Crystal, Symmetry, Case, Functional, Remark, Result
LiSc2TaO6, R3, "neutral Sc vacancy (site 2 of 2), 70-atom cell", HISS, -, calculated HOMO-LUMO gap 3.121 eV; net spin magnetic moment per cell 1 Bohr magnetons; maximum atom-resolved spin moment 0.828 Bohr magnetons
β-B3Si, -, "Cl_B defect (site 2 of 4), 1 out of 48", HSE06 hybrid DFT, -, calculated HOMO-LUMO gap 0.749 eV
TiNbVSn, No. 216, "Nb_V^{0} defect, cell size N_atoms = 32", BEEF-vdW, "doubtful: the moment doesn't fit the electron count, so bands are partly filled on this k-mesh", calculated HOMO-LUMO gap 0.000 eV
Na2TlFeO4, P2/m, -, DFT-LDA, -, calculated HOMO-LUMO gap 0.119 eV
CdB2GeO6, R-3, "Bi substituting for Cd, 1 in 4", HSE06 hybrid DFT, -, calculated HOMO-LUMO gap 0.000 eV
Sn4Si4CGe7, P1, "Sb substituting for Si (site 4 of 4), 1 in 8", r2SCAN meta-GGA, -, calculated HOMO-LUMO gap 0.000 eV
silver indium selenide (AgInSe2), No. 166, "vanadium dopant on an Ag site, 1 out of 7", r²SCAN+D3(BJ)-ATM, "doubtful: the moment doesn't fit the electron count, so bands are partly filled on this k-mesh", calculated HOMO-LUMO gap 0.000 eV
WMo2Cr, No. 216, "Cu_Cr defect, 1 out of 8", HSE06 hybrid DFT, -, calculated HOMO-LUMO gap 0.000 eV
ordered Si0.5Ge0.5, No. 146, "V_Si^{0} defect (next to 2 Ge and 2 Si), cell size N_atoms = 32", GFN1-xTB (tight binding), -, calculated HOMO-LUMO gap 0.000 eV
iron tetrachloride (FeCl4), No. 65, "V_Cl^{0} defect (2-fold site), cell size N_atoms = 40", HSE06 hybrid DFT, -, calculated HOMO-LUMO gap 0.131 eV; net spin magnetic moment per cell 1 Bohr magnetons; maximum atom-resolved spin moment 3.966 Bohr magnetons
TiMo2S3Se3, No. 8, "Bi_S defect (next to 1 Mo and 2 Ti), 1 out of 9", r²SCAN+D3(BJ), "doubtful: a missing or small moment may come from starting with too little spin, or none", calculated HOMO-LUMO gap 0.000 eV
Ga4Al3As6Sb, No. 160, "Ge_Ga defect (site 1 of 4), 1 out of 12", LC-ωPBE, -, calculated HOMO-LUMO gap 0.000 eV